DFT results

Crystal & Symmetry & System & Theory & Remark & Result \\
\hline
the gas-phase dissociation Sn(allyl)Me3 → Sn(allyl)Me2 + CH3 & - & - & PBE0-D3(BJ)//ωB97X-D3(BJ) & not checked against measurements & BDE at 0 K 2.83 eV \\
alpha-quartz SiO$_{2}$ & P3$_{2}$21, no. 154 & interstitial Cu atom complexed with C at the O position, charge +1, spin 1, about C1 symmetry, nucleus: O with 2 Si at 1.64 to 1.68 Å and 1 Cu at 2.05 Å, 2.6 Å from the atom with the most spin & DD-PBE0 on HSE06 geometries & the ground state is unsure; the sign means little, as η is near 1 & ¹⁷O NQCC 4.28 MHz \\